At the transition-state theory on optB88-vdW//r²SCAN+rVV10 level, the reaction Ru(CO)3(tmm·H)* + H2 → RuH(CO)3(tmm·H)* + H* (with that H on an atom that held the fragment) on amorphous MoO3 with 4.1 OH per nm² (a model of molybdenum's native oxide), carrying the product of O-H* + Ru(tmm)(CO)3 → O-Ru(CO)3(tmm·H)* (1.46 nm² slab cell, gas phase at 10 Pa) (remark: not checked against measurements; a lower path may exist; one patch of a glass that a learned potential made; the path was followed in a higher electronic state; the product can fall back, so it assumes a further step that takes 1 s; with estimated vibrations) shows a common logarithm of the net per-site reaction rate in s⁻¹ at 150 °C, competition from other reactions ignored of -22.1, a common logarithm of the net per-site reaction rate in s⁻¹ at 250 °C, competition from other reactions ignored of -20.1, a common logarithm of the net per-site reaction rate in s⁻¹ at 350 °C, competition from other reactions ignored of -18.7 and a common logarithm of the net per-site reaction rate in s⁻¹ at 450 °C, competition from other reactions ignored of -17.7.

According to transition-state theory on r²SCAN+rVV10, the reaction O-H* + HfCpCl3 → O-Hf(C5H5)Cl2* + HCl (HfCpCl3 = trichloro(cyclopentadienyl)hafnium) at a full inhibitor layer of acetylacetone (enol) (bound by Hacac + OH* → C5H7O2* + H2O; 3.3 per nm²), less one molecule per cell, on a-HfO₂ (6.7 OH/nm²) (1.19 nm² slab cell, gas phase at 10 Pa) (remark: not checked against measurements; from a constrained structure, not a true saddle; one patch of a glass that a learned potential made; the inhibitors move aside, over an unknown barrier; the true top may be higher; with estimated vibrations) has a common logarithm of the net per-site reaction rate in s⁻¹ at 150 °C, competition from other reactions ignored of -6.5, a common logarithm of the net per-site reaction rate in s⁻¹ at 250 °C, competition from other reactions ignored of -5.8 and a common logarithm of the net per-site reaction rate in s⁻¹ at 350 °C, competition from other reactions ignored of -5.3.

At the transition-state theory on r²SCAN+rVV10 level, the reaction Ru(tmm)(CO)3 → Ru(tmm)(CO)2* + CO* (Ru(tmm)(CO)3 = tricarbonyl(trimethylenemethane)ruthenium) on O-precovered W(110) (θ = 0.5 ML, threefold hollows, 2×1 structure) (1.13 nm² slab cell, gas phase at 10 Pa) (remark: this method missed its lab check on sticking probabilities; a bond of the adsorbed molecule is much longer than in the gas; a lower path may exist; a lower, reacted state exists; the product can fall back, so it assumes a further step that takes 1 s; the saddle may be that of another motion) shows a common logarithm of the net per-site reaction rate in s⁻¹ at 150 °C, competition from other reactions ignored of 1.4, a common logarithm of the net per-site reaction rate in s⁻¹ at 250 °C, competition from other reactions ignored of -1.8, a common logarithm of the net per-site reaction rate in s⁻¹ at 350 °C, competition from other reactions ignored of -4.0 and a common logarithm of the net per-site reaction rate in s⁻¹ at 450 °C, competition from other reactions ignored of -5.5.

According to transition-state theory on rev-vdW-DF2//r²SCAN+rVV10, the reaction Ru(chd)(CO)2* + H2 → RuH(CO)2(chd·H)* (and then RuC8H10O2 leaves to the gas) on Ru(chd)(CO)₂*-decorated amorphous Al₂O₃ (7.2 OH per nm²), made by Ru(chd)(CO)₃ → Ru(chd)(CO)₂* + CO (1.11 nm² slab cell, gas phase at 10 Pa) (remark: not checked against measurements; an upper limit; one patch of a glass that a learned potential made; the path runs on past a lower product; the saddle covers only part of the step; the saddle may be that of another motion; the slab has a lower form; with estimated vibrations) has a common logarithm of the net per-site reaction rate in s⁻¹ at 150 °C, competition from other reactions ignored of -8.7, a common logarithm of the net per-site reaction rate in s⁻¹ at 250 °C, competition from other reactions ignored of -5.5, a common logarithm of the net per-site reaction rate in s⁻¹ at 350 °C, competition from other reactions ignored of -3.4 and a common logarithm of the net per-site reaction rate in s⁻¹ at 450 °C, competition from other reactions ignored of -1.9.

At the transition-state theory on rev-vdW-DF2//r²SCAN+rVV10 level, the reaction Ru(tmm)(CO)3 → RuC6H6O2* + CO* (Ru(tmm)(CO)3 = tricarbonyl(trimethylenemethane)ruthenium) at a full inhibitor layer of aniline (bound by aniline → C6H6N* + ½ H2; 3.9 per nm²) on O-precovered Mo(110) (θ = 0.5 ML, threefold hollows, 2×1 structure) (1.82 nm² slab cell, gas phase at 10 Pa) (remark: not checked against measurements; a higher saddle may lie on the way; from a constrained structure, not a true saddle; the inhibitors move aside, over an unknown barrier; the product can fall back, so it assumes a further step that takes 1 s; with estimated vibrations) shows a common logarithm of the net per-site reaction rate in s⁻¹ at 150 °C, competition from other reactions ignored of -36.3, a common logarithm of the net per-site reaction rate in s⁻¹ at 250 °C, competition from other reactions ignored of -32.2 and a common logarithm of the net per-site reaction rate in s⁻¹ at 350 °C, competition from other reactions ignored of -29.5.

According to transition-state theory on r²SCAN+rVV10, the reaction Si(OH)(OtBu)3 → C12H27O4Si* + H* (by O-H scission; Si(OH)(OtBu)3 = tris(tert-butoxy)(hydroxy)silane) on Cu(111) (clean surface) (1.48 nm² slab cell, gas phase at 10 Pa) (remark: this method missed its lab check on sticking probabilities; assumes that the H is carried off) has a common logarithm of the net per-site reaction rate in s⁻¹ at 150 °C, competition from other reactions ignored of 3.9, a common logarithm of the net per-site reaction rate in s⁻¹ at 250 °C, competition from other reactions ignored of 3.6, a common logarithm of the net per-site reaction rate in s⁻¹ at 350 °C, competition from other reactions ignored of 2.9 and a common logarithm of the net per-site reaction rate in s⁻¹ at 450 °C, competition from other reactions ignored of 2.3.

According to transition-state theory on rev-vdW-DF2//r²SCAN+rVV10, the reaction MoCl5 → MoCl4* + Cl* at a full inhibitor layer of butanethiol (bound by BuSH → C4H9S* + ½ H2; 7.0 per nm²) on Rh(111) (clean surface) (0.99 nm² slab cell, gas phase at 10 Pa) (remark: not checked against measurements; a structure isn't fully relaxed; a surface atom is drawn up, over an unknown barrier; from a constrained structure, not a true saddle; its electronic state is in doubt; r2SCAN+rVV10's magnetism here may be an artefact; the adsorbed precursor is ionized, so this holds only at about one per cell; the final products' energy is unknown; with estimated vibrations) has a common logarithm of the net per-site reaction rate in s⁻¹ at 250 °C, competition from other reactions ignored of -41.0, a common logarithm of the net per-site reaction rate in s⁻¹ at 400 °C, competition from other reactions ignored of -32.1 and a common logarithm of the net per-site reaction rate in s⁻¹ at 550 °C, competition from other reactions ignored of -26.5.

At the transition-state theory on optB88-vdW//r²SCAN+rVV10 level, the reaction [C6H6N]* + HfCp2Me2 → Me* + [C6H6N]Hf(C5H5)2Me* (HfCp2Me2 = bis(cyclopentadienyl)dimethylhafnium) at a full inhibitor layer of aniline (bound by aniline → C6H6N* + ½ H2; 1.9 per nm²) on Ru(0001) (clean surface) (1.57 nm² slab cell, gas phase at 10 Pa) (remark: not checked against measurements; from a constrained structure, not a true saddle; the product can fall back, so it assumes a further step that takes 1 s; with estimated vibrations) shows a common logarithm of the net per-site reaction rate in s⁻¹ at 150 °C, competition from other reactions ignored of 3.4, a common logarithm of the net per-site reaction rate in s⁻¹ at 250 °C, competition from other reactions ignored of 0.0 and a common logarithm of the net per-site reaction rate in s⁻¹ at 350 °C, competition from other reactions ignored of -2.3.

At the transition-state theory on r²SCAN+rVV10 level, the reaction RuCpEt(CO)2 → Ru(C5H5)Et(CO)* + CO* (RuCpEt(CO)2 = dicarbonyl(cyclopentadienyl)(ethyl)ruthenium) at a full inhibitor layer of acetic acid (bound by AcOH → C2H3O2* + ½ H2; 5.6 per nm²), less one molecule per cell, on bare TiN(100) (1.78 nm² cell, gas at 10 Pa) (remark: not checked against measurements; the product can fall back, so it assumes a further step that takes 1 s; with estimated vibrations) shows a common logarithm of the net per-site reaction rate in s⁻¹ at 150 °C, competition from other reactions ignored of -23.5, a common logarithm of the net per-site reaction rate in s⁻¹ at 250 °C, competition from other reactions ignored of -22.0 and a common logarithm of the net per-site reaction rate in s⁻¹ at 350 °C, competition from other reactions ignored of -21.1.

According to transition-state theory on rev-vdW-DF2//r²SCAN+rVV10, the reaction O-H* + RuO4 → O-RuO3(OH)* at a full inhibitor layer of (dimethylamino)dimethyl(octyl)silane (bound by SiMe2(nOct)(NMe2) + H* → SiC10H23* + C2H7N; 2.8 per nm²), less one molecule per cell, on a-SiO₂ (4.1 OH/nm²) (1.45 nm² slab cell, gas phase at 10 Pa) (remark: not checked against measurements; an unconfirmed saddle; one patch of a glass that a learned potential made; the product can fall back, so it assumes a further step that takes 1 s; the reference layer relaxed to a lower form; the slab has a lower form; with estimated vibrations) has a common logarithm of the net per-site reaction rate in s⁻¹ at 150 °C, competition from other reactions ignored of -23.8, a common logarithm of the net per-site reaction rate in s⁻¹ at 250 °C, competition from other reactions ignored of -21.6 and a common logarithm of the net per-site reaction rate in s⁻¹ at 350 °C, competition from other reactions ignored of -20.1.

According to transition-state theory on optB88-vdW//r²SCAN+rVV10, the reaction [C5H7O2]* + Ru(tmm)(CO)3 → [C5H7O2]Ru(tmm)(CO)2* + CO (Ru(tmm)(CO)3 = tricarbonyl(trimethylenemethane)ruthenium) at a full inhibitor layer of acetylacetone (enol) (bound by Hacac + OH* → C5H7O2* + H2O; 2.5 per nm²) on disordered RuO2 layer on Ru(0001), with 3.8 OH per nm² (a model of ruthenium's native oxide) (1.57 nm² cell, gas at 10 Pa) (remark: not checked against measurements; its electronic state is in doubt; one patch of a glass that a learned potential made; with estimated vibrations) has a common logarithm of the net per-site reaction rate in s⁻¹ at 150 °C, competition from other reactions ignored of -5.9, a common logarithm of the net per-site reaction rate in s⁻¹ at 250 °C, competition from other reactions ignored of -5.0 and a common logarithm of the net per-site reaction rate in s⁻¹ at 350 °C, competition from other reactions ignored of -4.3.

At the transition-state theory on HSE06-D3(BJ)//r²SCAN+rVV10 level, the reaction Ru(acac)2* + H2 → RuH(acac)* + Hacac on amorphous WO3 with 4.1 OH per nm² (a model of tungsten's native oxide), carrying the product of O-H* + Ru(acac)3 → O-Ru(acac)2* + Hacac (1.46 nm² slab cell, gas phase at 10 Pa) (remark: not checked against measurements; an approximate top, which may be no true saddle; an unconfirmed saddle; one patch of a glass that a learned potential made; the precursor's own reaction is doubtful; with estimated vibrations) shows a common logarithm of the net per-site reaction rate in s⁻¹ at 150 °C, competition from other reactions ignored of -12.3, a common logarithm of the net per-site reaction rate in s⁻¹ at 250 °C, competition from other reactions ignored of -9.3, a common logarithm of the net per-site reaction rate in s⁻¹ at 350 °C, competition from other reactions ignored of -7.3 and a common logarithm of the net per-site reaction rate in s⁻¹ at 450 °C, competition from other reactions ignored of -5.8.

At the transition-state theory on optB88-vdW//r²SCAN+rVV10 level, the reaction [C4H9O3P]H* + Ru(EtCp)2 → [C4H9O3P]Ru(EtCp)* + EtCpH (Ru(EtCp)2 = bis(ethylcyclopentadienyl)ruthenium) at a full inhibitor layer of butylphosphonic acid (bound by BuPO3H2 → PC4H10O3* + ½ H2; 5.4 per nm²), less one molecule per cell, on bare Co(0001) (1.47 nm² cell, gas at 10 Pa) (remark: not checked against measurements; from a constrained structure, not a true saddle; the final products' energy is unknown; with estimated vibrations) shows a common logarithm of the net per-site reaction rate in s⁻¹ at 150 °C, competition from other reactions ignored of -39.1, a common logarithm of the net per-site reaction rate in s⁻¹ at 250 °C, competition from other reactions ignored of -31.9 and a common logarithm of the net per-site reaction rate in s⁻¹ at 350 °C, competition from other reactions ignored of -26.9.

At the transition-state theory on r²SCAN+rVV10 level, the reaction N-H* + SiCl4 → N-SiCl3* + HCl on a-Si₃N₄ with an areal density of 4.3 per nm² for NH₂ and 4.3 per nm² for NH (1.16 nm² slab cell, gas phase at 10 Pa) (remark: this method missed its lab check on sticking probabilities; a lower path may exist; an adduct forms first, over the path's highest saddle; includes a surface proton's move; its edge-sharing tetrahedra may be unusually reactive; one patch of a glass that a learned potential made; the adsorbed by-product has given its proton to another atom; the slab has a lower form) shows a common logarithm of the net per-site reaction rate in s⁻¹ at 150 °C, competition from other reactions ignored of 1.6, a common logarithm of the net per-site reaction rate in s⁻¹ at 250 °C, competition from other reactions ignored of 1.3, a common logarithm of the net per-site reaction rate in s⁻¹ at 350 °C, competition from other reactions ignored of 1.1 and a common logarithm of the net per-site reaction rate in s⁻¹ at 450 °C, competition from other reactions ignored of 1.0.

According to transition-state theory on rev-vdW-DF2//r²SCAN+rVV10, the reaction Ge-H* + PH2(tBu) → Ge-PH(tBu)* + H2 (PH2(tBu) = (tert-butyl)phosphine) on Ge(100)-(2×1), with one H on each dimer atom (1.28 nm² cell, gas at 10 Pa) (remark: this method missed its lab check on sticking probabilities; with estimated vibrations) has a common logarithm of the net per-site reaction rate in s⁻¹ at 150 °C, competition from other reactions ignored of -16.8, a common logarithm of the net per-site reaction rate in s⁻¹ at 250 °C, competition from other reactions ignored of -13.7, a common logarithm of the net per-site reaction rate in s⁻¹ at 350 °C, competition from other reactions ignored of -11.5 and a common logarithm of the net per-site reaction rate in s⁻¹ at 450 °C, competition from other reactions ignored of -9.9.